RaNi4O8 (R-3m) / r²SCAN+U / volume 14.1 Å³ per atom